[ωB97M-V/SMD//B3LYP-D4] HCl-mediated In–O bond scission in the In2O3 model cluster In(OH)F(H2O)-OIn(OH)2(H2O) in water, 3 further explicit waters, etchant at 1 mol/L, its parts already together, a path on which the metal first binds the new group (remark: this method missed its lab check; the metal has fewer neighbors than in many solids, so may react far more easily than its film; the metal may hold too few waters; ωB97M-V's barriers on metals are below measured ones; forms with a further bridge, which can be much lower, were left out): ΔE‡_elec(gas) contribution to ΔG‡ (25 °C) = 22.5 kJ/mol, solvation part of ΔG_act (continuum model, T = 25 °C) = 14.0 kJ/mol, ZPE correction to the activation free energy at 25 °C = 0.1 kJ/mol, thermal enthalpy contribution to ΔG‡ at 25 °C = -3.9 kJ/mol, entropic contribution (−TΔS‡) to the Gibbs free energy of activation at 25 °C = 7.2 kJ/mol
[HSE06] periclase (MgO), nearest-neighbor Na_Mg–N_O pair, charge 0, spin 1, about C2v symmetry, nucleus: N with 5 Mg at 2.19 to 2.22 Å and 1 Na at 2.24 Å, part of the defect and with the most spin: ¹⁴N principal hyperfine coupling constant (smallest in magnitude) = 27.4 MHz, ¹⁴N A-tensor eigenvalue of intermediate magnitude = -29.5 MHz, largest-magnitude principal value of the ¹⁴N hyperfine tensor = 30.5 MHz, core-polarization correction to the ¹⁴N Fermi-contact hyperfine coupling = -38.5 MHz
[r2SCAN] diamond cubic Si, nearest-neighbor C_i–S_Si pair, charge +1, Cs symmetry, atom: the defect's C, with 1 S and 2 Si as neighbours: ω_E (stiffest axis, all other atoms clamped) = 769 1/cm, Einstein wavenumber along the intermediate principal axis (all other atoms fixed) = 710 1/cm, Einstein-oscillator wavenumber ν̃_E for one atom vibrating along its axis of smallest force constant in an otherwise rigid lattice = 332 1/cm
[HSE06] tetragonal O3SrTi in No. 140, point defect Ir_Ti, charge +1, spin 1, about C1 symmetry, nucleus: O with 1 Ir at 1.88 Å, 1 Ti at 2.13 Å and 2 Sr at 2.68 to 2.69 Å, 1.88 Å from the atom with the most spin (remark: some of the distortion may be the host's own): spin-up minus spin-down p occupation in the atom's PAW sphere = 0.213 electrons
[r2SCAN] monoclinic Ga2O3, nearest-neighbor H_i–Ca_Ga pair, charge 0, on the Ga site with 6 O at 1.94 to 2.07 Å (remark: such values missed their lab check, which had only other elements): initial-state Ga 2p core-level binding-energy shift relative to the perfect crystal (single atom 2.4 Å from the defect center, lower value of the 2 inequivalent sites at that distance) = 0.23 eV, initial-state Ga 2p core-level binding energy shift relative to the pristine crystal for an atom 2.4 Å from the defect center (higher value of 2 inequivalent site types at that distance) = 0.49 eV, initial-state Ga 2p core-level binding energy shift relative to the pristine crystal for an atom 3.3 Å from the defect center = 0.19 eV, initial-state Ga 2p core-level binding energy shift relative to the pristine crystal for an atom 3.6 Å from the defect center = 0.20 eV
[HSE06] InGaZnO4 in P2/m, Al on Zn's site next to a vacancy of In, with its cations ordered, on the In site with 6 O neighbours at a mean 2.19 Å, net spin 1 μB at charge +1 and 2 μB at charge 0, in a metastable form at charge +1 (remark: the same atoms are lower as another defect; may be a broken-symmetry spin state; one charge is never the lowest (negative U); the spin is unsure; such energies were too low in their lab check): E_em^vert (e⁻ capture, initial q = +1) = 1.28 eV, vertical photoionisation energy for hole release from charge state +1 = 1.74 eV
[binary-encounter-Bethe (BEB) theory on G0W0 levels//ωB97X-D3(BJ)] gaseous SnMe3(NiPr2), name: (diisopropylamido)trimethyltin (remark: not checked against measurements): total electron ionization cross section at 50 eV = 33.3 Å², total electron ionization cross section at 70 eV = 34.8 Å², total electron ionization cross section at 100 eV = 33.4 Å², total electron ionization cross section at 200 eV = 25.9 Å², total electron ionization cross section at 500 eV = 14.9 Å², total electron ionization cross section at 1000 eV = 8.98 Å²
[r2SCAN] CuAu-I ordered As2GaIn, point defect Ta_Ga, net spin 0 μB at charge +2 and 1 μB at charge +1 (remark: such values missed their lab check): emission bandwidth at 0 K for electron capture by a center of charge +2 = 0.11 eV
[r2SCAN on HSE06 geometries] polar orthorhombic HfO2 in No. 29, nearest-neighbor V_O–Sr_Hf pair, charge +1, spin 1/2, on the O site with 3 Hf at a mean 2.10 Å, about C1 symmetry, nucleus: O with 3 Hf at 2.12 to 2.16 Å and 1 Sr at 2.72 Å, 2.66 Å from the atom with the most spin (remark: this charge is never the stable one; the electron may be partly the host's own; the sign means little, as η is near 1): eQV_zz/h at the ¹⁷O nucleus = 1.67 MHz
[PW6B95-D3(BJ)//ωB97X-D3(BJ)] gas-phase reaction MoCp2 + Si(OH)2(OSiH3)2 → MoH(OSi(OH)(OSiH3)2)Cp2, second reactant: a molecular model of a geminal silanol; surface modeled: silica (remark: not checked against measurements): H(TS) − H(separated reactants) at 298 K on the triplet (S = 1) surface = 65.1 kJ/mol
[LDA] CuInP2Se6 (monolayer, CuInP2S6-type), at -1% biaxial strain, uniform polarization reversal at fixed lattice (remark: not checked against measurements): polarization switching barrier = 32.15 meV per 10-atom cell
[transition-state theory on r2SCAN+rVV10] lone Ti atom adsorbed on Cu(110) with both in-plane lattice constants expanded by 3% (remark: not checked against measurements; the adatom is metastable, as it's lower once it enters or rearranges the surface; a lower route may have been missed; the prefactor is assumed, and may be tenfold off): rate constant k_ex(25 °C) per path for exchange with a surface atom = 1.5e+07 s⁻¹, rate constant k_ex(100 °C) per path for exchange with a surface atom = 1.7e+08 s⁻¹, rate constant k_ex(250 °C) per path for exchange with a surface atom = 2.6e+09 s⁻¹, rate constant k_ex(400 °C) per path for exchange with a surface atom = 1.2e+10 s⁻¹